Calculations on the F_{O} defect in Zn3InGaO6 (R3m) (Wyck. 3a, frac. coords. 0 0 0.57, most defect-favoring growth limit) with r2SCAN with HSE06 band edges yield a defect formation energy at mid-gap of -0.96 eV.
With HSE06 hybrid DFT, we obtain for the B_{Si} defect in lonsdaleite elemental silicon an acceptor level (0/-1) above Ev of 0.04 eV and an acceptor level (0/-1) below Ec of 0.93 eV. Measurements on Si (Fd-3m) find a defect level above the valence band of 0.044 eV (for B, acceptor, substitutional) and a defect level above the valence band of 0.045 eV (for B, acceptor, -/0).
With HSE06 hybrid DFT, we obtain for the Na_{Sr} defect in B1 strontium monotelluride (remark: further charges may be stable) an acceptor level (0/-1) above Ev of 0.08 eV and an acceptor level (0/-1) below Ec of 2.37 eV.
Calculations on the Si_{Al} defect in AgAl3As2Te2 (P-4m2) (1d site at (0, 0, 0.5)) with r2SCAN+rVV10 with HSE06 band edges yield a number of singly occupied orbitals in the +1 charge state of 0.00, a number of singly occupied orbitals in the 0 charge state of 1 and a number of singly occupied orbitals in the -1 charge state of 0.00.
With r2SCAN+rVV10, we obtain for a statistically disordered mixed crystal of Ge0.756Sn0.244Te (Fm-3m) (remark: The cell didn't keep the structure that is given, since the atoms of one kind of site moved 0.16 Å together, so its values are those of a distorted form) a V/N of 28.5 A^3/atom.
With r2SCAN+rVV10 with HSE06 band edges, we obtain for the V_{Rb} defect in Na3As-type trirubidium antimonide (Wyckoff position 4f (1/3, 2/3, 0.58)) (remark: further charges may be stable) a number of singly occupied orbitals in the 0 charge state of 1 and a number of singly occupied orbitals in the -1 charge state of 0.00.
Calculations on the (100) ScRhZn4 surface (F-43m) (terminated by Rh over 2 Zn, from the bulk band edges) with r2SCAN meta-GGA yield an IP of 4.21 eV.
With HSE06 hybrid DFT, we obtain for Sr on Sc's site in Sr3ScP3 (P21/c) a transition level (+3/-1) above Ev of 0.65 eV and a transition level (+3/-1) below Ec of 1.70 eV.
Calculations on the (110) Y2MgFeC surface (P4/mmm) (terminated by a half layer of Y over MgFeC) with r2SCAN meta-GGA yield a surface energy γ of 1.36 J/m².
With r2SCAN meta-GGA, we obtain for the (011) K2In2B2P4O16(OH)2 surface (P-1) (terminated by O over K) a theoretical Eg(surface) of 3.89 eV.
With r2SCAN meta-GGA, we obtain for the (11-1) MgPtAu2O4 surface (P2/m) (terminated by 2 O over MgPtAu2) a work function of 5.52 eV.
With r2SCAN+rVV10, we obtain for a small hole polaron in barium ditelluride (BaTe2) (I4/mcm) (remark: no self-trapped carrier was found) a self-trapping energy of 0.00 eV.